Computed values

With DFT (PBEsol), we obtain for HfMo2N3 in C2/m (+2.4% biaxial strain in the (010) plane, other dimensions held) a mean distance to the nearest neighbour of 2.210 Å, a shortest distance from Mo to its first shell of neighbours of 2.193 Å and a longest distance from Mo to its first shell of neighbours of 2.275 Å.
Calculations on Na2HgF4 in I4/mmm (at 2 GPa) with DFT (r2SCAN) yield an electron effective mass of 0.63 electron masses.
With DFT (PBE), we obtain for Y2ScAlO6 in P4/mmm an electron effective mass of 0.50 electron masses.
Calculations on Cd2LaSbO6 in R-3 with MACE-MPA-0 (machine-learned potential) yield a bulk modulus of 126 GPa.
With MACE-MPA-0 (machine-learned potential), we obtain for CaMg4La in F-43m a formation energy of -0.11 eV per atom.
With DFT (r2SCAN), we obtain for PbHgSeTe in R3m (at 1 GPa) a lattice constant a of 4.348 Å, a lattice constant c of 20.82 Å, a density of 8.980 g/cm³, a mean distance to the nearest neighbour of 2.991 Å, a shortest distance from Hg to its first shell of neighbours of 2.981 Å and a longest distance from Hg to its first shell of neighbours of 2.995 Å.
Calculations on Co2Cu in P-3m1 (+2% biaxial strain in the (0001) plane) with DFT (PBEsol) (remark: doubtful) yield an energy relative to the unstrained cell of 10.97 meV/atom.
Calculations on La5Ni6In11 in Cmmm with DFT (PBE) yield a volume of 22.3 Å³ per atom.
With DFT (PBE), we obtain for InGaAlN3 in Cm (-2.4% biaxial strain in the (010) plane) a volume of 12.3 Å³ per atom.
Calculations on BeZn2 in Amm2 (+1% biaxial strain in the (100) plane, other dimensions held) with DFT (PBE) yield a mean distance to the nearest neighbour of 2.532 Å, a shortest distance from Zn to its first shell of neighbours of 2.499 Å and a longest distance from Zn to its first shell of neighbours of 2.927 Å.
With DFT (PBE), we obtain for ZrTiSi2 in Pmm2 a volume of 16.4 Å³ per atom.
Calculations on CdHgZn2S4 in P3m1 (-1.2% biaxial strain in the (0001) plane) with SevenNet-0 (machine-learned potential) yield an energy relative to the unstrained cell of 2.081 meV/atom and a mean in-plane stress, positive in tension of -1.216 GPa.